* BAlPSb in R3m: r²SCAN hole mass (harmonic mean over directions) 0.240 m_e
* KRb3Br2Cl2F4 in Amm2: GGA-PBEsol (remark: doubtful) hole mass (harmonic mean over directions) 2.856 m_e
* NaSrP in P-62m, on the lattice of NaBaP: DFT-LDA hole mass (harmonic mean over directions) 0.275 m_e
* Au2In2SeS3 in Cm: r²SCAN hole mass (harmonic mean over directions) 0.932 m_e
* RaMg2S2O in Immm: DFT-LDA hole mass (harmonic mean over directions) 0.535 m_e
* Ca4PBiBr2 in P2/m: GGA-PBEsol hole mass (harmonic mean over directions) 0.354 m_e, shear modulus (Hill average) 17.53 GPa, Young's modulus (Hill average) 44.37 GPa, Poisson's ratio (Hill average) 0.266, longitudinal speed of sound in a polycrystal 3.700 km/s
* RhScAl2S6 in R-3: GGA-PBEsol hole mass (harmonic mean over directions) 1.421 m_e, shear modulus (Hill average) 47.59 GPa, Young's modulus (Hill average) 119.3 GPa, elastic constant C11 148.7 GPa, elastic constant C12 50.40 GPa, elastic constant C13 53.42 GPa
* K2HSeI in P21/m: DFT-LDA hole mass (harmonic mean over directions) 1.117 m_e
* AlNO4 in P2_1: MGGAC hole mass (harmonic mean over directions) 3.696 m_e
* GaAl4P5 in Imm2: r2SCAN+D4 hole mass (harmonic mean over directions) 0.339 m_e
* AlFBrI in R3m: BEEF-vdW (remark: doubtful) hole mass (harmonic mean over directions) 0.532 m_e
* Fr2KSbH2F4 in I4/mmm: r2SCAN+D4 hole mass (harmonic mean over directions) 1.029 m_e
* LiRhS2 in P-3m1: r²SCAN hole mass (harmonic mean over directions) 1.239 m_e
* MgCdZn2Se4 in I-42m: r2SCAN+D3(BJ) hole mass (harmonic mean over directions) 0.351 m_e
* Ca2BiTaO6 in R-3: r2SCAN+D3(BJ)-ATM hole mass (harmonic mean over directions) 0.569 m_e
* BaCuSi2P3 in P2_1/m: AM05 (remark: doubtful: the gap is so narrow that the bands may be inverted) hole mass (harmonic mean over directions) 0.619 m_e
* BiSbO4 in I41/a: r²SCAN hole mass (harmonic mean over directions) 1.426 m_e, highest zone-centre vibration of the computed cell 714.5 cm⁻¹
* Sr2MnHgO2Se2 in Cm: r²SCAN (remark: doubtful) hole mass (harmonic mean over directions) 3.587 m_e
* Ba3P2O2S6 in P-3m1: r²SCAN (remark: doubtful) hole mass (harmonic mean over directions) 0.806 m_e
* KLaBaF6 in P3: DFT-LDA (remark: doubtful) hole mass (harmonic mean over directions) 2.051 m_e
* LiTlGeF6 in P312: GGA-PBEsol hole mass (harmonic mean over directions) 1.208 m_e, shear modulus (Hill average) 12.49 GPa, Young's modulus (Hill average) 32.95 GPa, elastic constant C11 49.55 GPa, elastic constant C12 22.45 GPa
* CaSnTe2 in P4/mmm: GGA-PBEsol (remark: doubtful: the gap is so narrow that the bands may be inverted) hole mass (harmonic mean over directions) 0.038 m_e
* Au2Al2SeS3 in C2: GGA-PBEsol hole mass (harmonic mean over directions) 0.635 m_e, shear modulus (Hill average) 18.99 GPa, Young's modulus (Hill average) 50.72 GPa, Poisson's ratio (Hill average) 0.336, longitudinal speed of sound in a polycrystal 3.517 km/s
* PdS6F2 in C2/m: rVV10 hole mass (harmonic mean over directions) 1.357 m_e, shear modulus (Hill average) 9.07 GPa, Young's modulus (Hill average) 24.34 GPa, Poisson's ratio (Hill average) 0.342
* BeCd3Te3S in Cm: r²SCAN hole mass (harmonic mean over directions) 0.279 m_e
* CsRbAu2H6 in I-4m2: optPBE-vdW hole mass (harmonic mean over directions) 0.533 m_e, shear modulus (Hill average) 8.40 GPa, Young's modulus (Hill average) 21.12 GPa, highest zone-centre vibration of the computed cell 1929 cm⁻¹, energy of mixing from CsAuH3 and RbAuH3 in the I4/mmm structure 4.517 meV/atom, Poisson's ratio (Hill average) 0.257
* Rb2GaAlO4 in I-4: TM hole mass (harmonic mean over directions) 2.433 m_e
* CuGaCl4 in I-4: LMBJ (remark: doubtful) hole mass (harmonic mean over directions) 9.107 m_e
* In4AlAs2P3 in Imm2: AM05 hole mass (harmonic mean over directions) 0.114 m_e
* Li8SF6 in R-3: r²SCAN (remark: doubtful) hole mass (harmonic mean over directions) 6.378 m_e
* PoTeCl2 in C2/m: DFT-LDA (remark: doubtful: the gap is so narrow that the bands may be inverted) hole mass (harmonic mean over directions) 0.837 m_e
* Na2LiTaO4 in Cm: GGA-PBEsol (remark: doubtful) hole mass (harmonic mean over directions) 1.713 m_e